Calculated properties

* a-SiO2 with an OH site density of 4.1 sites/nm², reaction Ru(chd)(CO)3 → Ru(chd)(CO)2* + CO (Ru(chd)(CO)3 = tricarbonyl(1,3-cyclohexadiene)ruthenium), 1.45 nm² surface unit cell, gas-phase pressure of 10 Pa: transition-state theory on HSE06-D3(BJ)//r2SCAN+rVV10 (remark: r2SCAN+rVV10 missed its lab check on sticking probabilities; a lower path may exist; one patch of a glass that a learned potential made; the slab has a lower form; with estimated vibrations) activation energy of the reaction from the adsorbed state, from the local Arrhenius slope at 250 °C 1.81 eV, log10[k(250 °C)/s⁻¹] for the adsorbed precursor state reacting -2.6, log10 of the back-reaction rate constant in s⁻¹ at 250 °C 11.0, log10 of the reactive uptake coefficient at 250 °C -12.6
* amorphous Si3N4 film surface with NH2 and NH site densities of 4.3 and 4.3 nm⁻², respectively, reaction [C2H4S2]H* + MoO2Cl2 → [C2H4S2]MoO2Cl* + HCl at a full inhibitor layer of 1,2-ethanedithiol (bound by ethanedithiol + NH2* → C2H5S2* + NH3; 3.4 per nm²), 1.16 nm² surface unit cell, gas-phase pressure of 10 Pa: transition-state theory on HSE06-D3(BJ)//r2SCAN+rVV10 (remark: not checked against measurements; its edge-sharing tetrahedra may be unusually reactive; one patch of a glass that a learned potential made; the reference layer relaxed to a lower form; the slab has a lower form; with estimated vibrations) activation energy of the reaction from the adsorbed state, from the local Arrhenius slope at 400 °C 0.91 eV, log10[k(400 °C)/s⁻¹] for the adsorbed precursor state reacting 6.4, log10 of the back-reaction rate constant in s⁻¹ at 400 °C 7.7, log10 of the reactive uptake coefficient at 400 °C -6.2